Simulation summary

binary-encounter-Bethe (BEB) theory on Hartree-Fock orbitals with an ωB97M-V threshold gives gaseous Fe(CO)3(PH3) (name: tricarbonyl(phosphine)iron) (remark: not checked against measurements; Hartree-Fock's electronic state may differ from DFT's; a ground state's spin is unsure) a total electron impact ionisation cross-section at 8 eV of 0.0806 Å², a total electron impact ionisation cross-section at 10 eV of 0.282 Å², a total electron impact ionisation cross-section at 12 eV of 0.609 Å², a total electron impact ionisation cross-section at 15 eV of 1.33 Å², a total electron impact ionisation cross-section at 20 eV of 3.67 Å² and a total electron impact ionisation cross-section at 30 eV of 8.36 Å². HSE06 predicts that an interstitial K atom in o-HfO2 (#29) (remark: the guest may have taken a host atom's site; this charge state isn't settled) has a r_min(K–O), charge state q = -3 of 2.29 angstrom. r²SCAN predicts that a Ga atom (bonded to 4 O; 3.47 Å from the defect) at interstitial H (charge -1; as a hydroxyl; nearest metals Zn at 2.5 Å, In at 2.8 Å, Ga at 2.9 Å, In at 2.9 Å and Ga at 3.5 Å) in low-density amorphous InGaZnO4 (4.75 g/cm³) (remark: such values missed their lab check; a learned potential made the glass; it may ionize in a larger cell; metals trap two of the electrons, and in HSE06 such forms are almost never as stable as charge +1; includes a lasting rearrangement of the glass) has a ⁷¹Ga quadrupole coupling C_Q (eQV_zz/h) of -8.6 MHz and an electric-field-gradient (EFG) asymmetry η of 0.65. HISS predicts that an O vacancy in HfSiO4 (#141) (spin state with total moment 0 μB for defect charge 0 and 1 μB for defect charge -1) (remark: one charge is never the lowest (negative U); such values missed their lab check) has an emission linewidth at 0 K for hole capture by the -1 charge state of 0.54 eV. PBEsol gives a pseudomorphic V film on Cu(100) (remark: the same calculation in r2SCAN+rVV10 missed its lab check on wetting) an energy change per atom on transferring metal from its unstrained bulk to monolayer 1 (negative when it wets) of 0.73 eV, a film growth energy per atom for monolayer 2, referenced to the relaxed bulk metal of -0.23 eV, a film growth energy per atom for monolayer 3, referenced to the relaxed bulk metal of 0.15 eV, a formation energy of the first monolayer per unit area, from the bulk metal and the bare substrate of 1.84 J/m2 and an energy per film atom to move the first monolayer from on top of the substrate to just below its top layer of -0.44 eV. PBEsol + Boltzmann transport with a constant relaxation time gives Sn5Na (#113) (structure optimized with r2SCAN) (remark: the same calculation in r2SCAN missed its lab check on Hall coefficients for a constant mean free path; so anisotropic that a polycrystal's value can lie far from the mean) an ordinary RH (B ∥ a, B → 0, 295 K) of -5.01 ×10⁻¹⁰ m³/C, a weak-field ordinary Hall constant at 295 K for a c-axis field (positive if hole-like) of 0.542 ×10⁻¹⁰ m³/C and a directional mean of the ordinary Hall coefficient for ωcτ ≪ 1 at 295 K (RH < 0 for electrons) of -3.16 ×10⁻¹⁰ m³/C. ωB97M-V//ωB97X-D3(BJ) gives the gas-phase reaction e + CClI3 → CClI2 + I⁺ + 2e a thermodynamic energy threshold E_thr at 0 K of 11.87 eV. r2SCAN on r2SCAN+rVV10 geometries gives a C atom (bonded to 2 H, N and C; one of 3 alike) of gaseous triethylamine (NEt3) (one molecule in free space) a net Bader charge of the carbon atom in the ground state of 0.38 e and a Bader charge of C with the core hole (hole charge included) of -0.75 e. r2SCAN with spin–orbit coupling predicts that Rh6LaGe4 (#187) (structure optimized with r2SCAN) has a (ρ₀λ)_a, constant mean free path of 25.6 ×10⁻¹⁶ Ω m², a ρλ along the c axis at constant λ of 17.9 ×10⁻¹⁶ Ω m² and a resistivity × mean free path (constant MFP, based on direction-averaged conductivity) of 22.3 ×10⁻¹⁶ Ω m². ωB97M-V/SMD//B3LYP-D4 with no outer waters predicts that the aqueous [Bi(C6H4O2)(H2O)3]⁺ ion (roughly square pyramidal, singlet, ligand bound by 2 phenolic O; ligand, in any protonation state: catecholate) has an ε_HOMO of -7.902 eV, a LUMO energy (may be a diffuse state) of 0.449 eV, an implicit-solvent free energy of solvation of -374.4 kJ mol⁻¹ and a molecular dipole moment referenced to the center of mass of 12.70 D. r²SCAN gives an In atom (neighbours O at 2.09, 2.10, 2.15, 2.15 and 2.27 Å; nearest metal Zn at 3.09 Å; 5.23 Å from the defect) at an O vacancy (charge +1; the missing O was bonded to 3 In and 1 Zn; nearest metals Zn at 1.8 Å, In at 2.2 Å, In at 2.3 Å, In at 2.5 Å and In at 3.6 Å) in amorphous multicomponent oxide with In, Ga and Zn cations in a mole ratio of 5:1:3 (remark: not checked against measurements; a learned potential made the glass; it may ionize in a larger cell; this method's Ga and In couplings were 30 to 70% too small in two measured radicals; the isotropic part lacks core polarization; this form is never the stable one in HSE06) a ¹¹⁵In isotropic hyperfine coupling constant of 90.1 MHz, a ¹¹⁵In HFCC (smallest-magnitude principal component) of 88.9 MHz, a ¹¹⁵In HFCC (intermediate-magnitude principal component) of 89.3 MHz and a principal value of A(¹¹⁵In) with the largest magnitude of 92.1 MHz. optB88-vdW//r2SCAN+rVV10 gives the reaction C4H7O2* + H* → nPrCOOH at a full inhibitor layer of butanoic acid (bound by nPrCOOH + OH* → C4H7O2* + H2O; 3.4 per nm²) on OH-terminated amorphous SiO2 (4.1 OH nm⁻²) (A = 1.45 nm² per cell) (remark: r2SCAN+rVV10 missed its lab check on layers' densities and losses; one patch of a glass that a learned potential made; the slab has a lower form) a ΔE_rxn to the separated products of 1.68 eV. HSE06 gives a defect pair of a single vacancy and an interstitial O atom in Si (spin state with total moment 0 μB for defect charge 0 and 1 μB for defect charge -1) a (0/-) acceptor level above the valence band of 0.88 eV and a (0/-) acceptor level below the conduction band of 0.26 eV. r²SCAN predicts that NiYSi (#62) (r2SCAN-relaxed structure, b < a < c) has a ballistic conductance per unit area across the (001) plane of 0.377 ×10¹⁵ S/m², a ballistic conductance per unit area across the (100) plane of 0.374 ×10¹⁵ S/m², a ballistic conductance per unit area across the (010) plane of 0.631 ×10¹⁵ S/m², a ballistic conductance per unit area across the (110) plane of 0.571 ×10¹⁵ S/m², a ballistic conductance per unit area across the (101) plane of 0.378 ×10¹⁵ S/m² and a ballistic conductance per unit area across the (011) plane of 0.591 ×10¹⁵ S/m². optB88-vdW//rev-vdW-DF2 predicts that the reaction MoCp(CO)(NO)* → MoCp(NO)* + CO* on Mo(321) (remark: this method puts whole depositions too far uphill) has a ΔE of reaction with adsorbates at infinite separation of 0.22 eV. rev-vdW-DF2//r2SCAN+rVV10 predicts that NbCl5 adsorbed on bare anatase TiO2(101) (coverage 0.86 per nm², intact) (remark: not checked against measurements; at best metastable, as a reacted form is lower in r2SCAN+rVV10) has an energy of adsorption, negative when adsorption is favorable of -1.64 eV. RPBE gives Si located at the Σ5 (001) twist grain boundary of fcc Cu (solute coverage of one atom per 0.64 nm²) (remark: only its sign in r2SCAN was checked against measurements) a Rice-Wang change in work of separation per solute atom, solute at its most stable site on either fracture surface (negative if embrittling) of -0.04 eV. B2GP-PLYP-D3(BJ)//ωB97X-D3(BJ) predicts that gas-phase formation of a rearranged OCH2CF3⁺ ion via e⁻ + SiCl3(OCH2CF3) → SiCl3 + OCH2CF3⁺ + 2e⁻ (remark: not checked against measurements) has a thermodynamic energy threshold E_thr at 0 K of 12.82 eV. r2SCAN+rVV10 gives an isolated slab with 5 metal-atom layers built from bulk P42/nmc Hf0.5Zr0.5O2 in the (101) orientation (+3% equibiaxial strain, adsorbate-free, plane-by-plane Hf/Zr alternation, hkl relative to a 3.6 × 3.6 × 5.2 Å cell) (remark: not checked against measurements; it may have no barrier to the lower form; only metastable) a surface stress component parallel to the 7.37 Å lattice vector (positive = tensile) of 2.41 N/m, a surface stress τ transverse to the 7.37 Å unit-cell edge (τ > 0 tensile) of 2.27 N/m and an absolute in-plane shear surface stress parallel to the 7.37 Å cell edge of 0.44 N/m. harmonic transition-state theory on rev-vdW-DF2 gives MoO(NH)Cl* decomposition to MoONCl* + H* over Mo/N-terminated β-Mo2N(001) (remark: this method missed its lab check on barriers) a log10 of the forward rate coefficient in s⁻¹ at 200 °C of 4.3, a log10 of the forward rate coefficient in s⁻¹ at 300 °C of 5.9, a log10 of the forward rate coefficient in s⁻¹ at 400 °C of 7.0 and a 300 °C reverse rate constant per site at unit coverages, log10(k/s⁻¹) of 2.3. DD-PBE0 on r2SCAN geometries gives an added Ru atom in a-Ga2O3 (+2 charge state, Fermi level at the middle of the gap, averaged over supercells using the most stable site in each) (remark: not checked against measurements; a learned potential made the glass; charge or spin leaves the guest in some cells; an electronic state is unsure) a solution energy relative to a free Ru atom of -5.31 eV. rev-vdW-DF2 gives O3_ads on nickel (111) (remark: a stray imaginary mode, so a lower structure may lie near; some starts fell apart, so it may be short-lived) a closest O(ads)–Ni(surf) contact of 1.89 angstrom and a longest O–O bond in the adsorbed species of 1.48 angstrom. ωB97M-V/SMD//B3LYP-D4 with 12 explicit outer waters plus a DLPNO-CCSD(T) correction found without them gives the aqueous equilibrium [Ag(C6H5N3)(H2O)3]⁺ ⇌ [Ag(C6H4N3)(H2O)] + 2 H2O + H⁺ (ligand, in any protonation state: benzotriazole) (remark: the same calculation in ωB97M-V/SMD missed its lab check; the method's mean absolute error on like measurements is 1.9 log units) an acid dissociation constant (pKa) at 25 °C of 3.4. LAK on r2SCAN geometries gives an O atom (neighbours Ga at 1.82 Å (which has 4 O), In at 2.10 Å (6 O), In at 2.17 Å (3 O); 2.78 Å from the defect) at an O vacancy holding one H (charge 0; as H on metal; the missing O was bonded to 2 Ga and 1 Zn; nearest metals Zn at 2.1 Å, In at 2.1 Å, In at 2.5 Å, Ga at 3.2 Å and Ga at 3.6 Å) in amorphous multicomponent oxide with In, Ga and Zn cations in a mole ratio of 2:3:1 (remark: a learned potential made the glass; this form is never the stable one in HSE06) a site-projected s spin magnetisation (PAW sphere) of 0.007 electrons and a p-electron spin moment of the atom within its PAW sphere of 0.054 electrons.